{"compound": "tetragonal perovskite strontium zirconium trioxide", "system": "electron transport", "method": "r²SCAN with spin–orbit coupling", "Seebeck coefficient at 900 K and a carrier concentration of 1e+18 cm⁻³ [μV K⁻¹]": -709, "Seebeck coefficient at 900 K and a carrier concentration of 1e+19 cm⁻³ [μV K⁻¹]": -511, "Seebeck coefficient at 900 K and a carrier concentration of 1e+20 cm⁻³ [μV K⁻¹]": -316, "Seebeck coefficient at 900 K and a carrier concentration of 1e+21 cm⁻³ [μV K⁻¹]": -142}
{"compound": "BaSrZrSnO6", "space_group": "F-43m", "system": "electron transport", "method": "r²SCAN with spin–orbit coupling", "Seebeck coefficient at 900 K and a carrier concentration of 1e+18 cm⁻³ [μV K⁻¹]": -750, "Seebeck coefficient at 900 K and a carrier concentration of 1e+19 cm⁻³ [μV K⁻¹]": -552, "Seebeck coefficient at 900 K and a carrier concentration of 1e+20 cm⁻³ [μV K⁻¹]": -359, "Seebeck coefficient at 900 K and a carrier concentration of 1e+21 cm⁻³ [μV K⁻¹]": -193}
{"compound": "dicesium disulfide", "space_group": "Immm", "system": "electron transport", "method": "HSE06 with spin–orbit coupling", "Seebeck coefficient at 900 K and a carrier concentration of 1e+18 cm⁻³ [μV K⁻¹]": -642, "Seebeck coefficient at 900 K and a carrier concentration of 1e+19 cm⁻³ [μV K⁻¹]": -444, "Seebeck coefficient at 900 K and a carrier concentration of 1e+20 cm⁻³ [μV K⁻¹]": -251, "Seebeck coefficient at 900 K and a carrier concentration of 1e+21 cm⁻³ [μV K⁻¹]": -92}
{"compound": "Mg2CdZnSe4", "space_group": "I-42m", "system": "electrons", "method": "r²SCAN with spin–orbit coupling", "Seebeck coefficient at 900 K and a carrier concentration of 1e+18 cm⁻³ [μV K⁻¹]": -416, "Seebeck coefficient at 900 K and a carrier concentration of 1e+19 cm⁻³ [μV K⁻¹]": -226, "Seebeck coefficient at 900 K and a carrier concentration of 1e+20 cm⁻³ [μV K⁻¹]": -81}
{"compound": "K5AuP2", "space_group": "P63/mmc", "system": "free holes", "method": "r²SCAN with spin–orbit coupling", "remark": "The undoped crystal's own electrons and holes change the coefficient by 10 μV/K or more up to 10¹⁸ per cm³ at 600 K and up to 10¹⁹ at 900 K, and the second set's often at heavier doping and lower temperature too. Those values, of which some even have their sign reversed, hang on the gap, and on giving electrons and holes the same relaxation time. r2SCAN usually makes a gap too narrow. HSE06 gives these bands a gap of 1.23 eV", "Seebeck coefficient at 900 K and a carrier concentration of 1e+18 cm⁻³ [μV K⁻¹]": -374, "Seebeck coefficient at 900 K and a carrier concentration of 1e+19 cm⁻³ [μV K⁻¹]": 441, "Seebeck coefficient at 900 K and a carrier concentration of 1e+20 cm⁻³ [μV K⁻¹]": 402, "Seebeck coefficient at 900 K and a carrier concentration of 1e+21 cm⁻³ [μV K⁻¹]": 201}
{"compound": "Nb2Rh2InSb", "space_group": "I-42d", "system": "free holes", "method": "r²SCAN with spin–orbit coupling", "remark": "The undoped crystal's own electrons and holes change the coefficient by 10 μV/K or more up to 10¹⁸ per cm³ at 600 K and up to 10¹⁹ at 900 K, and the second set's often at heavier doping and lower temperature too. Those values hang on the gap, and on giving electrons and holes the same relaxation time. HSE06 gives these bands a gap of 0.82 eV", "Seebeck coefficient at 900 K and a carrier concentration of 1e+18 cm⁻³ [μV K⁻¹]": 4, "Seebeck coefficient at 900 K and a carrier concentration of 1e+19 cm⁻³ [μV K⁻¹]": 247, "Seebeck coefficient at 900 K and a carrier concentration of 1e+20 cm⁻³ [μV K⁻¹]": 235, "Seebeck coefficient at 900 K and a carrier concentration of 1e+21 cm⁻³ [μV K⁻¹]": 102}
{"compound": "BaLaAlO4", "space_group": "P212121", "system": "electron transport", "method": "HSE06 with spin–orbit coupling", "Seebeck coefficient at 900 K and a carrier concentration of 1e+18 cm⁻³ [μV K⁻¹]": -762, "Seebeck coefficient at 900 K and a carrier concentration of 1e+19 cm⁻³ [μV K⁻¹]": -563, "Seebeck coefficient at 900 K and a carrier concentration of 1e+20 cm⁻³ [μV K⁻¹]": -366, "Seebeck coefficient at 900 K and a carrier concentration of 1e+21 cm⁻³ [μV K⁻¹]": -179}
{"compound": "Rb2SrP2O7", "space_group": "C2/c", "system": "electron transport", "method": "r²SCAN with spin–orbit coupling", "Seebeck coefficient at 900 K and a carrier concentration of 1e+18 cm⁻³ [μV K⁻¹]": -544, "Seebeck coefficient at 900 K and a carrier concentration of 1e+19 cm⁻³ [μV K⁻¹]": -347, "Seebeck coefficient at 900 K and a carrier concentration of 1e+20 cm⁻³ [μV K⁻¹]": -161}
{"compound": "Hg3BeS4", "space_group": "I-42m", "system": "electrons", "method": "r²SCAN with spin–orbit coupling", "remark": "The undoped crystal's own electrons and holes change the coefficient by 10 μV/K or more up to 10¹⁸ per cm³ at 900 K, and the second set's often at heavier doping and lower temperature too. Those values hang on the gap, and on giving electrons and holes the same relaxation time. r2SCAN usually makes a gap too narrow. HSE06 gives these bands a gap of 1.38 eV", "Seebeck coefficient at 900 K and a carrier concentration of 1e+18 cm⁻³ [μV K⁻¹]": -352, "Seebeck coefficient at 900 K and a carrier concentration of 1e+19 cm⁻³ [μV K⁻¹]": -191, "Seebeck coefficient at 900 K and a carrier concentration of 1e+20 cm⁻³ [μV K⁻¹]": -72}
{"compound": "SrBiO3", "space_group": "P21/c", "system": "holes", "method": "HSE06 with spin–orbit coupling", "Seebeck coefficient at 900 K and a carrier concentration of 1e+18 cm⁻³ [μV K⁻¹]": 638, "Seebeck coefficient at 900 K and a carrier concentration of 1e+19 cm⁻³ [μV K⁻¹]": 540, "Seebeck coefficient at 900 K and a carrier concentration of 1e+20 cm⁻³ [μV K⁻¹]": 343, "Seebeck coefficient at 900 K and a carrier concentration of 1e+21 cm⁻³ [μV K⁻¹]": 147}
{"compound": "shandite Co3InSnS2", "system": "electron transport", "method": "r²SCAN with spin–orbit coupling", "remark": "The undoped crystal's own electrons and holes change the coefficient by 10 μV/K or more up to 10¹⁹ per cm³ at 300 K, up to 10²⁰ at 600 K and up to 10²¹ at 900 K, and the second set's often at heavier doping and lower temperature too. Those values, of which some even have their sign reversed, hang on the gap, and on giving electrons and holes the same relaxation time. r2SCAN usually makes a gap too narrow. HSE06 gives these bands a gap of 0.62 eV", "Seebeck coefficient at 900 K and a carrier concentration of 1e+18 cm⁻³ [μV K⁻¹]": 33, "Seebeck coefficient at 900 K and a carrier concentration of 1e+19 cm⁻³ [μV K⁻¹]": 29, "Seebeck coefficient at 900 K and a carrier concentration of 1e+20 cm⁻³ [μV K⁻¹]": -14, "Seebeck coefficient at 900 K and a carrier concentration of 1e+21 cm⁻³ [μV K⁻¹]": -198}
{"compound": "CaTi2O4-type magnesium aluminium oxide", "system": "free holes", "method": "r²SCAN with spin–orbit coupling", "Seebeck coefficient at 900 K and a carrier concentration of 1e+18 cm⁻³ [μV K⁻¹]": 834, "Seebeck coefficient at 900 K and a carrier concentration of 1e+19 cm⁻³ [μV K⁻¹]": 636, "Seebeck coefficient at 900 K and a carrier concentration of 1e+20 cm⁻³ [μV K⁻¹]": 438, "Seebeck coefficient at 900 K and a carrier concentration of 1e+21 cm⁻³ [μV K⁻¹]": 245}
{"compound": "minyulite (KAl2(PO4)2F·4H2O)", "system": "electron transport", "method": "HSE06 with spin–orbit coupling", "Seebeck coefficient at 900 K and a carrier concentration of 1e+18 cm⁻³ [μV K⁻¹]": -560, "Seebeck coefficient at 900 K and a carrier concentration of 1e+19 cm⁻³ [μV K⁻¹]": -363, "Seebeck coefficient at 900 K and a carrier concentration of 1e+20 cm⁻³ [μV K⁻¹]": -178}
{"compound": "SrSb2F12", "space_group": "P-1", "system": "electron transport", "method": "HSE06 with spin–orbit coupling", "Seebeck coefficient at 900 K and a carrier concentration of 1e+18 cm⁻³ [μV K⁻¹]": -598, "Seebeck coefficient at 900 K and a carrier concentration of 1e+19 cm⁻³ [μV K⁻¹]": -400, "Seebeck coefficient at 900 K and a carrier concentration of 1e+20 cm⁻³ [μV K⁻¹]": -210, "Seebeck coefficient at 900 K and a carrier concentration of 1e+21 cm⁻³ [μV K⁻¹]": -61}
{"compound": "ordered GaSb0.75As0.25", "space_group": "I-42m", "system": "electron transport", "method": "r²SCAN with spin–orbit coupling", "remark": "The undoped crystal's own electrons and holes change the coefficient by 10 μV/K or more up to 10¹⁸ per cm³ at 600 K and up to 10¹⁹ at 900 K, and the second set's often at heavier doping and lower temperature too. Those values hang on the gap, and on giving electrons and holes the same relaxation time. r2SCAN usually makes a gap too narrow. HSE06 gives these bands a gap of 0.73 eV", "Seebeck coefficient at 900 K and a carrier concentration of 1e+18 cm⁻³ [μV K⁻¹]": -201, "Seebeck coefficient at 900 K and a carrier concentration of 1e+19 cm⁻³ [μV K⁻¹]": -274, "Seebeck coefficient at 900 K and a carrier concentration of 1e+20 cm⁻³ [μV K⁻¹]": -152}
{"compound": "Y2Mo4O15", "space_group": "P21/c", "system": "free holes", "method": "HSE06 with spin–orbit coupling", "remark": "The holes are so heavy that they may hop rather than move in bands, which the calculation assumes", "Seebeck coefficient at 900 K and a carrier concentration of 1e+18 cm⁻³ [μV K⁻¹]": 839, "Seebeck coefficient at 900 K and a carrier concentration of 1e+19 cm⁻³ [μV K⁻¹]": 641, "Seebeck coefficient at 900 K and a carrier concentration of 1e+20 cm⁻³ [μV K⁻¹]": 443, "Seebeck coefficient at 900 K and a carrier concentration of 1e+21 cm⁻³ [μV K⁻¹]": 245}
{"compound": "SrTiO3", "space_group": "R-3c", "system": "electrons", "method": "r²SCAN with spin–orbit coupling", "Seebeck coefficient at 900 K and a carrier concentration of 1e+18 cm⁻³ [μV K⁻¹]": -761, "Seebeck coefficient at 900 K and a carrier concentration of 1e+19 cm⁻³ [μV K⁻¹]": -563, "Seebeck coefficient at 900 K and a carrier concentration of 1e+20 cm⁻³ [μV K⁻¹]": -366, "Seebeck coefficient at 900 K and a carrier concentration of 1e+21 cm⁻³ [μV K⁻¹]": -176}
{"compound": "Cs3ZnCl5", "space_group": "I4/mcm", "system": "holes", "method": "r²SCAN with spin–orbit coupling", "remark": "The holes are so heavy that they may hop rather than move in bands, which the calculation assumes", "Seebeck coefficient at 900 K and a carrier concentration of 1e+18 cm⁻³ [μV K⁻¹]": 819, "Seebeck coefficient at 900 K and a carrier concentration of 1e+19 cm⁻³ [μV K⁻¹]": 621, "Seebeck coefficient at 900 K and a carrier concentration of 1e+20 cm⁻³ [μV K⁻¹]": 422, "Seebeck coefficient at 900 K and a carrier concentration of 1e+21 cm⁻³ [μV K⁻¹]": 220}
{"compound": "Na2ZnGe2S6", "space_group": "Cc", "system": "electron transport", "method": "HSE06 with spin–orbit coupling", "Seebeck coefficient at 900 K and a carrier concentration of 1e+18 cm⁻³ [μV K⁻¹]": -644, "Seebeck coefficient at 900 K and a carrier concentration of 1e+19 cm⁻³ [μV K⁻¹]": -446, "Seebeck coefficient at 900 K and a carrier concentration of 1e+20 cm⁻³ [μV K⁻¹]": -250, "Seebeck coefficient at 900 K and a carrier concentration of 1e+21 cm⁻³ [μV K⁻¹]": -68}
{"compound": "Zr4O5N2", "space_group": "I4cm", "system": "electron transport", "method": "HSE06 with spin–orbit coupling", "Seebeck coefficient at 900 K and a carrier concentration of 1e+18 cm⁻³ [μV K⁻¹]": -607, "Seebeck coefficient at 900 K and a carrier concentration of 1e+19 cm⁻³ [μV K⁻¹]": -410, "Seebeck coefficient at 900 K and a carrier concentration of 1e+20 cm⁻³ [μV K⁻¹]": -218, "Seebeck coefficient at 900 K and a carrier concentration of 1e+21 cm⁻³ [μV K⁻¹]": -63}
{"compound": "Sr2CuGaO3S", "space_group": "P4/nmm", "system": "electron transport", "method": "HSE06 with spin–orbit coupling", "Seebeck coefficient at 900 K and a carrier concentration of 1e+18 cm⁻³ [μV K⁻¹]": -489, "Seebeck coefficient at 900 K and a carrier concentration of 1e+19 cm⁻³ [μV K⁻¹]": -293, "Seebeck coefficient at 900 K and a carrier concentration of 1e+20 cm⁻³ [μV K⁻¹]": -119}
{"compound": "Li2O", "space_group": "Fm-3m", "system": "electrons", "method": "r²SCAN with spin–orbit coupling", "Seebeck coefficient at 900 K and a carrier concentration of 1e+18 cm⁻³ [μV K⁻¹]": -652, "Seebeck coefficient at 900 K and a carrier concentration of 1e+19 cm⁻³ [μV K⁻¹]": -454, "Seebeck coefficient at 900 K and a carrier concentration of 1e+20 cm⁻³ [μV K⁻¹]": -260, "Seebeck coefficient at 900 K and a carrier concentration of 1e+21 cm⁻³ [μV K⁻¹]": -100}
{"compound": "ilmenite-type magnesium metastannate", "system": "free holes", "method": "HSE06 with spin–orbit coupling", "Seebeck coefficient at 900 K and a carrier concentration of 1e+18 cm⁻³ [μV K⁻¹]": 884, "Seebeck coefficient at 900 K and a carrier concentration of 1e+19 cm⁻³ [μV K⁻¹]": 685, "Seebeck coefficient at 900 K and a carrier concentration of 1e+20 cm⁻³ [μV K⁻¹]": 487, "Seebeck coefficient at 900 K and a carrier concentration of 1e+21 cm⁻³ [μV K⁻¹]": 290}
{"compound": "BaThBr6", "space_group": "Pmma", "system": "holes", "method": "r²SCAN with spin–orbit coupling", "Seebeck coefficient at 900 K and a carrier concentration of 1e+18 cm⁻³ [μV K⁻¹]": 769, "Seebeck coefficient at 900 K and a carrier concentration of 1e+19 cm⁻³ [μV K⁻¹]": 571, "Seebeck coefficient at 900 K and a carrier concentration of 1e+20 cm⁻³ [μV K⁻¹]": 374, "Seebeck coefficient at 900 K and a carrier concentration of 1e+21 cm⁻³ [μV K⁻¹]": 183}